DFT results

Calculations on an isolated neutral Sr–Ir atom pair (lowest electronic state found, relative to the separate atoms) with scalar-relativistic LDA (remark: not checked against measurements) yield a V(r = 0.8 Å) of 616.3 eV, a V(r = 0.9 Å) of 372.1 eV and a V(r = 1 Å) of 226.0 eV. With scalar-relativistic Hartree-Fock, we obtain for an isolated pair of neutral Mn and Nb atoms (lowest electronic state found, relative to the separate atoms) (remark: not checked against measurements) a V(r = 0.6 Å) of 950.1 eV, a V(r = 0.7 Å) of 533.3 eV, a V(r = 0.8 Å) of 296.6 eV, a V(r = 0.9 Å) of 171.0 eV, a V(r = 1 Å) of 102.2 eV and a V(r = 1.1 Å) of 63.12 eV. With scalar-relativistic MP2, we obtain for an isolated neutral Se–Y atom pair (lowest electronic state found, relative to the separate atoms) (remark: not checked against measurements) a V(r = 1 Å) of 169.4 eV, a V(r = 1.1 Å) of 112.4 eV, a V(r = 1.2 Å) of 74.74 eV, a V(r = 1.4 Å) of 33.05 eV, a V(r = 1.5 Å) of 21.26 eV and a V(r = 1.6 Å) of 12.71 eV. Calculations on an isolated neutral Na–S atom pair (lowest electronic state found, relative to the separate atoms) with scalar-relativistic PBE0 (remark: not checked against measurements) yield a V(r = 0.4 Å) of 849.1 eV, a V(r = 0.45 Å) of 650.9 eV, a V(r = 0.5 Å) of 502.2 eV, a V(r = 0.6 Å) of 283.2 eV, a V(r = 0.7 Å) of 163.8 eV and a V(r = 0.8 Å) of 99.18 eV. Calculations on an isolated neutral Br–Sn atom pair (lowest electronic state found, relative to the separate atoms) with scalar-relativistic ωB97M-V (remark: not checked against measurements) yield a V(r = 0.7 Å) of 871.9 eV, a V(r = 0.8 Å) of 532.7 eV, a V(r = 0.9 Å) of 326.3 eV, a V(r = 1 Å) of 204.7 eV, a V(r = 1.1 Å) of 132.1 eV and a V(r = 1.2 Å) of 87.07 eV. With scalar-relativistic MP2, we obtain for an isolated pair of neutral Ti and Au atoms (lowest electronic state found, relative to the separate atoms) (remark: not checked against measurements) a V(r = 1.6 Å) of 8.768 eV, a V(r = 1.8 Å) of 2.206 eV, a V(r = 2 Å) of -0.721 eV and a V(r = 2.2 Å) of -2.089 eV. With scalar-relativistic CCSD(T), we obtain for an isolated neutral Ca–Sr atom pair (lowest electronic state found, relative to the separate atoms) (remark: not checked against measurements) a V(r = 0.4 Å) of 2642.2 eV, a V(r = 0.45 Å) of 1870.3 eV, a V(r = 0.5 Å) of 1367.2 eV, a V(r = 0.6 Å) of 797.7 eV, a V(r = 0.7 Å) of 503.0 eV and a V(r = 0.8 Å) of 327.0 eV. Calculations on an isolated pair of neutral Sb and Re atoms (lowest electronic state found, relative to the separate atoms) with scalar-relativistic ωB97M-V (remark: not checked against measurements; lacks spin-orbit coupling, which matters here) yield a V(r = 1.1 Å) of 193.2 eV, a V(r = 1.2 Å) of 126.3 eV, a V(r = 1.3 Å) of 83.28 eV, a V(r = 1.4 Å) of 55.56 eV, a V(r = 1.5 Å) of 36.71 eV and a V(r = 1.6 Å) of 23.62 eV. With scalar-relativistic ωB97M-V, we obtain for an isolated neutral Cl–Ga atom pair (lowest electronic state found, relative to the separate atoms) (remark: not checked against measurements) a V(r = 1.1 Å) of 50.59 eV, a V(r = 1.2 Å) of 31.93 eV, a V(r = 1.3 Å) of 19.17 eV, a V(r = 1.4 Å) of 10.53 eV, a V(r = 1.5 Å) of 4.759 eV and a V(r = 1.6 Å) of 0.965 eV. With scalar-relativistic CCSD(T), we obtain for an isolated neutral Sb–Ir atom pair (lowest electronic state found, relative to the separate atoms) (remark: not checked against measurements; lacks spin-orbit coupling, which matters here) a V(r = 1.8 Å) of 4.454 eV, a V(r = 2 Å) of -1.201 eV and a V(r = 2.2 Å) of -2.927 eV. With scalar-relativistic r2SCAN, we obtain for an isolated neutral Ca–Cd atom pair (lowest electronic state found, relative to the separate atoms) (remark: not checked against measurements) a V(r = 2 Å) of 4.540 eV, a V(r = 2.2 Å) of 2.521 eV, a V(r = 2.4 Å) of 1.425 eV, a V(r = 2.6 Å) of 0.826 eV, a V(r = 2.8 Å) of 0.347 eV and a V(r = 3 Å) of 0.077 eV. Calculations on an isolated neutral N–Mo atom pair (lowest electronic state found, relative to the separate atoms) with scalar-relativistic ωB97M-V (remark: not checked against measurements) yield a V(r = 0.15 Å) of 9686.5 eV, a V(r = 0.2 Å) of 5702.0 eV, a V(r = 0.25 Å) of 3625.2 eV, a V(r = 0.3 Å) of 2381.3 eV, a V(r = 0.35 Å) of 1617.8 eV and a V(r = 0.4 Å) of 1136.6 eV.